compound; system; method; remark; result
bare anatase TiO2(101); ordered monolayer of the alcohol C18H38O (R-OH → RO* + H*, R = octadecyl, H* on a surface anion); r2SCAN+rVV10 on rev-vdW-DF2 geometries; "this kind of calculation missed its lab check; at one density or more, protons moved, so the layer isn't quite the equation's product"; packing density with the lowest energy per molecule (out of 2.58, 3.45 and 5.17) 5.17 molecules/nm²
(100) face of bare copper; ordered monolayer of the phosphonic acid C11H25O3P (R-PO(OH)2 → RPO3H* + ½ H2, R = undecyl); r2SCAN+rVV10 on rev-vdW-DF2 geometries; "this kind of calculation missed its lab check; at one density or more, a proton has passed between the heads, so the equation gives their average form"; packing density with the lowest energy per molecule (out of 3.94, 4.51 and 5.26) 4.51 molecules/nm²
(110) face of bare tungsten; ordered monolayer of the amine C10H6F17N (R-NH2 → RNH2*, R = 1H,1H,2H,2H-perfluorodecyl); BEEF-vdW on rev-vdW-DF2 geometries; this kind of calculation missed its lab check; packing density with the lowest energy per molecule (out of 2.36, 2.83 and 3.54) 2.83 molecules/nm²
bare m-HfO2(-111) surface; ordered monolayer of the carboxylic acid C12H22O2 (R-COOH → RCOO* + H*, R = undec-10-enyl, H* on a surface anion); BEEF-vdW on rev-vdW-DF2 geometries; this kind of calculation missed its lab check; packing density with the lowest energy per molecule (out of 2.29 and 4.58) 2.29 molecules/nm²